Simulation summary

## Mg4H7F in Amm2
DFT-PBEsol results
maximum distance from H to its first-shell neighbors: 1.963 Å

## TiMoH in Amm2
DFT-PBEsol results
maximum distance from H to its first-shell neighbors: 1.830 Å

## monoclinic CsHO$_4$S in P2$_1$/c, under uniaxial strain of -1.6% in the [100] direction
DFT-PBEsol results
maximum distance from H to its first-shell neighbors: 1.077 Å
mean transverse normal strain: 0.372 %

## orthorhombic H$_2$O$_4$Te in P2$_1$2$_1$2$_1$, (001) in-plane biaxial strain of -0.75%
r²SCAN+D3(BJ) results
maximum distance from H to its first-shell neighbors: 1.006 Å
strain component in the direction normal to (001): 0.760 %

## monoclinic CuH$_2$InO$_2$ in C2, external pressure of 8 GPa
DFT-PBEsol results
maximum distance from H to its first-shell neighbors: 1.002 Å
relative volume change: -14.60 %

## orthorhombic EuH$_2$ (europium hydride) in Pnma
DFT-PBEsol results
maximum distance from H to its first-shell neighbors: 2.905 Å

## MgCdHF3 in Cmcm, at 6 GPa
DFT-PBEsol results
maximum distance from H to its first-shell neighbors: 1.740 Å
relative volume change: -6.928 %

## monoclinic Cs$_2$F$_2$GaH$_4$Li in C2/m, under uniaxial strain of +1% in the [001] direction
DFT-PBEsol results
maximum distance from H to its first-shell neighbors: 1.724 Å
mean transverse normal strain: -0.079 %

## HFeS2 in Cmcm, at 6 GPa
DFT-PBEsol results
remark: doubtful
maximum distance from H to its first-shell neighbors: 1.597 Å
relative volume change: -4.697 %

## monoclinic TaVH (tantalum vanadium hydride) in Cm, (001) in-plane biaxial strain of +0.5%
DFT-PBEsol results
maximum distance from H to its first-shell neighbors: 1.950 Å
strain component in the direction normal to (001): -0.800 %

## H2YGaO4 in Pm, -2% biaxial strain in the (001) plane
DFT-PBE results
maximum distance from H to its first-shell neighbors: 1.025 Å
strain component in the direction normal to (001): 1.739 %

## orthorhombic AlH$_3$ (aluminum hydride) in Pnnm
DFT-PBEsol results
maximum distance from H to its first-shell neighbors: 1.765 Å